RPBE at r²SCAN's lattice run on β-gallia, pair made of calcium replacing gallium and a hydrogen interstitial, C1-symmetric defect at the 6-fold Ga site, q = 0 finished: H-O bond distance at the defect in the 80-site cell with one k-point = 1.020 Å, H···O distance from the defect's H to the nearest acceptor it faces (80-site supercell, single k-point) = 1.542 Å
rev-vdW-DF2 run on zirconium monochloride (R-3m) finished: minimum Cl-Zr distance = 2.635 Å, nearest-neighbor Zr-Zr distance = 3.082 Å
DFT (PBEsol) run on 5-atom iridium nucleus on the clean TaC(100) surface, unreacted with the surface (remark: the same calculation in r2SCAN+rVV10 missed its lab check; a larger cell may hold a lower, longer shape) finished: energy of the heaped or upright form less the flat-lying form = -0.46 eV
r²SCAN on r²SCAN+rVV10 geometries run on Y in place of Hf at the 180° domain wall on (010) in polar orthorhombic (Pca21) Hf0.5Zr0.5O2, with the tetragonal pattern reversed and the polar layers in register, which is locally Pbca, cations ordered in planes that alternate along c, charge -1, defect at (0, 0, 0) of the non-polar parent's cell, one defect per 53 Å² of wall, wall moving with oxygen crossing the cation plane (remark: not checked against measurements; uncorrected for its images' field, which can attract the wall) finished: domain-wall step barrier through the defect, easier direction = 0.879 eV, Eb (wall step through the defect, harder direction) = 0.913 eV, overall DW propagation barrier across the defect site (easier direction) = 0.879 eV, overall DW propagation barrier across the defect site (harder direction) = 0.913 eV
DFT (PBEsol) run on perovskite SrTiO3 with 1 Y for Ti and 1 Ta for Ti in 4 formula units, lowest arrangement found, stress-free, space group P1, pseudocubic axes a ≤ b ≤ c (remark: not checked against measurements; omits the quantum motion that keeps real SrTiO3 non-polar; includes local shifts around the defects) finished: polar displacement parallel to a averaged over titanium sites = 0.046 Å, mean polar off-centring of titanium along the b axis = 0.136 Å, average c-axis polar displacement of titanium atoms = 0.149 Å
LAK with a full core hole on r²SCAN geometries run on amorphous indium gallium zinc oxide with an atomic ratio of In:Ga:Zn = 3:1:1, O atom (of a hydroxyl; neighbours In at 2.13 Å (which has 6 O), In at 2.18 Å (6 O), In at 2.25 Å (6 O); H at 0.975 Å; 0.98 Å from the defect) at interstitial H (charge +1; as a hydroxyl; nearest metals In at 2.4 Å, In at 2.5 Å, In at 2.6 Å, Ga at 3.1 Å and In at 3.1 Å) (remark: such values missed their lab check; a learned potential made the glass) finished: O K-edge NEXAFS onset shift referenced to the same atom without the defect = 2.47 eV, O K-edge XAS centroid shift vs. the same atom in the defect-free structure = 1.07 eV
optB88-vdW//PBE0-D3(BJ) run on gas-phase reaction cod → cyclo[CH2CHCHCH2CHCHCHCH] + H2, cod: 1,5-cyclooctadiene (remark: not checked against measurements) finished: ΔrH(298 K) = 90.2 kJ mol⁻¹
PBEsol (partly with r²SCAN force constants) + T-matrix and Boltzmann transport run on zinc-blende GeSi, gallium replacing germanium, modeled as ordered, q = -1 defects at 1E20/cm³, 300 K, single-mode relaxation-time approximation, no phonon scattering by electrons or holes (remark: the same calculation in r2SCAN missed its lab check on dopants that give free carriers; the real, disordered material conducts heat much less well) finished: phonon frequency f_50 at 50% of the accumulated κph = 1.8 THz, Λph at 50% cumulative κph = 930 nm
r²SCAN+rVV10 run on Mg-Hf co-doped wurtzite Al₀.₇₅Sc₀.₂₅N with 8.33% Mg and 8.33% Hf on the cation sites, zero external stress, random alloy modelled by one Al₂₈Sc₁₂Hf₄Mg₄N₄₈ SQS, no domain walls finished: clamped-ion term e33^(0) = -0.47 C/m2, e33^int = 3.20 C/m2, C33 at fixed internal atomic coordinates = 355 GPa
HSE06 hybrid DFT run on an O vacancy near the interface of amorphous ZrO2 on amorphous SiO2, 3.1 Å into the amorphous SiO2 from interface 1, at a site bonded to 2 Si, Fermi level at the VBM of amorphous ZrO2, against O2 molecules (remark: one site in one model; not checked against measurements) finished: E_f (q = +2) = 0.31 eV, E_f (q = +1) = 3.62 eV, E_f (q = 0) = 6.02 eV
LAK on r²SCAN geometries run on In-Ga-O in the amorphous phase (In:Ga at. ratio 2:1), H atom (of a hydroxyl; nearest O at 1.025 and 1.54 Å; its O has In at 2.08 Å (which has 4 O), In at 2.14 Å (6 O)) at an O vacancy holding two H (charge +2; as one H on metal and a hydroxyl; the missing O was bonded to 3 In and 1 Ga; nearest metals In at 2.1 Å, Ga at 2.1 Å, In at 2.4 Å, In at 2.6 Å and In at 3.3 Å) (remark: such values missed their lab check, which had only other elements; a learned potential made the glass) finished: ²H quadrupolar coupling constant (C_Q) = 0.138 MHz, ηQ = 0.17
rev-vdW-DF2 run on MoN(PF₃)₃(ads) on β-Mo₂N(001) (Mo/N-term.) (remark: the program warned about an electronic state) finished: Mo–N bond length in the adsorbate = 2.23 Å
transition-state theory on r²SCAN+rVV10 run on bare (0001) face of ruthenium, dicarbonyl(cyclopentadienyl)(ethyl)ruthenium adsorbed on a full inhibitor layer of acetylacetone (enol) (bound by Hacac → C5H7O2* + ½ H2; 2.5 per nm²), 1.57 nm² periodic slab model (remark: not checked against measurements; with estimated vibrations) finished: activation energy for molecular desorption from the Arrhenius equation at 250 °C = 0.70 eV, log10(A_des / s⁻¹) for molecular desorption at 250 °C = 17.9, log10 of the rate constant for non-dissociative desorption in s⁻¹ at 150 °C = 9.6, log10 of the rate constant for non-dissociative desorption in s⁻¹ at 250 °C = 11.2, log10 of the rate constant for non-dissociative desorption in s⁻¹ at 350 °C = 12.3
ωB97M-V//PBE0-D3(BJ) run on the gas-phase reaction Hf(CH3O)(MeCp)2(CH3) → Hf(CH3O)(MeCp)(CH3) + MeCp (remark: not checked against measurements) finished: ΔrH(298 K) = 397.7 kJ mol⁻¹
r2SCAN meta-GGA run on additional molybdenum atom in the amorphous SiO₂ matrix, net charge +1, mean of the cells (remark: a learned potential made the glass) finished: Q_Bader(Mo) at the initial minimum of the migration path = 1.14 e, total magnetisation at the starting point of the migration path = 4 μB, d_min(Mo–X), X = any atom, migration initial state = 2.07 Å, elastic strain energy of the glass network at the start of migration = 3.29 eV
HSE06 hybrid DFT run on O-site F in amorphous Ga-Zn mixed oxide ([Ga]:[Zn] = 1:2), oxygen position formerly bound to gallium (1.82 Å) and zinc (1.92, 1.99 Å), electron chemical potential at the CBM, atomic references ½F₂ and ½O₂ (remark: a learned potential made the glass; not checked against measurements; one site in one model) finished: E_f (q = +1) = -0.58 eV
r2SCAN meta-GGA run on defective monoclinic ZrO₂ (P21/c) containing non-charge-compensated O vacancies, 6.25% of O sites, fully relaxed Zr₃₂O₆₀ supercell (remark: not checked against measurements) finished: one third of the trace of the static dielectric tensor at fixed strain = 20.7, direction-averaged optical permittivity = 6.21, smallest principal component of the clamped static dielectric tensor = 16.9, intermediate principal static dielectric constant at constant strain = 21.8, largest principal static εr at constant strain = 23.4
rev-vdW-DF2//r²SCAN+rVV10 run on amorphous SiO2 with 4.1 OH per nm², reaction O-H* + MoOF4 → O-MoF4(OH)*, 1.45 nm² cell (remark: not checked against measurements; one patch of a glass that a learned potential made; the slab has a lower form) finished: ΔE, separated reactants → adsorbed products = -0.26 eV
a collision-limit estimate on r²SCAN-D4//PBE0-D3(BJ) run on the gas-phase reaction ZrCp2Me2 → ZrCp2Me + Me (remark: not checked against measurements) finished: log10(k∞,max/s⁻¹) at 200 °C = -7.5, log10(k∞,max/s⁻¹) at 300 °C = -2.9, log10(k∞,max/s⁻¹) at 400 °C = 0.3
r2SCAN meta-GGA run on β-Ga2O3 (C2/m) with Tl on 4.17% of the Ga sites (1.6×10²¹ cm⁻³), periodic array of neutral dopants, site beside 6 O, at the undoped r2SCAN lattice, site symmetry m, no spin-orbit coupling (remark: not checked against measurements) finished: computed forbidden energy gap of the dopant-free host = 2.964 eV, computed bandgap from the top of the filled bands to the bottom of the empty bands in the doped cell, on the sampled k-mesh = 2.800 eV
rev-vdW-DF2 run on splitting of CH₃CH(CH₃)NCCHNC(C)CH₃* into CH₃CH(CH₃)NCCHN* + CH₃CC* on the mixed aluminum/cobalt-terminated CoAl(110) surface (remark: the program warned about an electronic state) finished: length of the breaking C-N bond in the transition state = 1.79 Å, magnitude of the imaginary frequency at the transition state in the rigid-slab approximation = 410 1/cm, net atomic Bader charges summed over the adsorbate in the transition state = -2.78 e, ΔZPE‡ (forward) = -0.07 eV
rev-vdW-DF2//r²SCAN+rVV10 run on bare (110) face of tungsten, reaction [C2H3O2]* + MoF6 → F* + [C2H3O2]MoF5* at a full inhibitor layer of acetic acid (bound by AcOH → C2H3O2* + ½ H2; 7.4 per nm²), less one molecule per cell,, 1.48 nm² periodic slab model (remark: not checked against measurements; from a constrained structure, not a true saddle; its electronic state is in doubt; the adsorbed precursor is ionized, so this holds only at about one per cell) finished: transition-state energy relative to the adsorbed state = 3.16 eV
transition-state theory on optB88-vdW//r²SCAN+rVV10 run on amorphous Si3N4 with 4.3 NH2 and 4.3 NH per nm², reaction N-H* + HfCp2Me2 → N-Hf(C5H5)2Me* + CH4 (HfCp2Me2 = bis(cyclopentadienyl)dimethylhafnium) at a full inhibitor layer of acetic acid (bound by AcOH + NH2* → C2H3O2* + NH3; 4.3 per nm²), less one molecule per cell,, 1.16 nm² cell, gas at 10 Pa (remark: not checked against measurements; its edge-sharing tetrahedra may be unusually reactive; one patch of a glass that a learned potential made; the slab has a lower form; with estimated vibrations) finished: Arrhenius activation energy at 250 °C, relative to the adsorbed state = 1.60 eV, log10 k_fwd (k_fwd in s⁻¹, adsorbed reactant) at 250 °C = -4.8, log10(k_rev/s⁻¹) at 250 °C = -10.1, log10[k_des(product) (s⁻¹)] at 250 °C = 12.4, log10 γ (γ = reaction probability per collision) at 250 °C = -12.8
LAK with a full core hole on r²SCAN geometries run on amorphous InGaZnO4 (cooled at 3 K/ps), O atom (neighbours Ga at 1.88 Å (which has 4 O), In at 2.22 Å (6 O), In at 2.28 Å (5 O), In at 2.31 Å (6 O)), defect-free, quenched sample 2, 1 eV broadening, energy scale calibrated to ZnO's measured peak (remark: not checked against measurements; a learned potential made the glass) finished: oxygen K-edge photoabsorption cross section at peak 1 of 2 = 1.25 Mb, O K-edge XAS intensity at the top of peak 2 of 2 (as a cross section) = 0.99 Mb
r²SCAN+rVV10 run on 180° polarization domain wall on the (010) plane of orthorhombic Hf₀.₇₅Zr₀.₂₅O₂ (space group No. 29, Pca2_1), with the tetragonal pattern reversed and the polar layers in register, which is locally Pbca, cations ordered with one Zr in each 12-atom cell finished: average bond length of Zr in the domain interior = 2.159 Å, average bond length of Hf in the domain interior = 2.144 Å, d_mean(Zr) at the domain wall = 2.157 Å, d_mean(Hf) at the domain wall = 2.142 Å, average bond distance around Hf in the transition state of domain-wall migration = 2.131 Å, average bond distance around Zr in the transition state of domain-wall migration = 2.154 Å
ωB97X-D3(BJ) run on gaseous SiH3(OAc), name: (acetato)silane finished: ZPE = 2.120 eV
rev-vdW-DF2 run on N adatom on clean Co(0001), coverage of 1.19 nm⁻² (remark: the same calculation in r2SCAN+rVV10 missed its lab check) finished: adsorption energy E_ads (negative = exothermic) = -5.46 eV, E_ads (vs. ½ N₂) = -0.30 eV
CCSD(T) with measured sublimation enthalpies and rev-vdW-DF2's formation energy of the solid run on reaction 11 Al(C2H5)3(g) + RuF5(g) → RuAl6(s) + 5 Al(C2H5)2F(g) + 23/2 C2H4(g) + 23/2 C2H6(g) finished: 298 K reaction enthalpy = -14.59 eV
DFT-LDA run on dysprosium-doped Hf₀.₅Zr₀.₅O₂, antipolar orthorhombic phase (Pbca), 12.5% of cation sites doped, 3.12% of oxygen sites vacant as compensation, cell and ions relaxed to zero stress, single Hf₁₄Zr₁₄Dy₄O₆₂ SQS cell (remark: not checked against measurements) finished: short lattice constant of the pseudocubic cell = 5.022 Å, bpc (apc ≤ bpc ≤ cpc) = 5.078 Å, longest pseudocubic lattice constant = 5.204 Å
r²SCAN-D4//ωB97X-D3(BJ) run on homogeneous gas-phase protolytic reaction between RhCl(CO)₂ and CH₃OH producing Rh(CH₃O)(CO)₂ and HCl (remark: the same calculation in ωB97M-V missed its lab check on transition metals' reaction enthalpies) finished: ΔrH(298 K) = 64.5 kJ mol⁻¹
HSE06 hybrid DFT run on molybdenum interstitial embedded in the layer of an unsupported 2H-MoTe₂ monolayer finished: stable charge state at midgap Fermi level = 0.00 e, highest stable charge state = 1 e, smallest stable q (signed) = -1 e
TASK on r²SCAN geometries run on Sn-substituted InGaZnO₄ (R3m, 25% of the In sublattice, 3.1×10²¹ cm⁻³), crystalline, separate Ga and Zn layers, periodic dopants (q = 0), undoped r2SCAN cell, w/o SOC (remark: not checked against measurements) finished: Fermi level relative to the conduction band minimum in the rigid-band model of the undoped host with the same number of electrons = 1.899 eV, DOS(EF) of the pristine host under equivalent rigid-band electron doping = 3.3e+21 per eV per cm³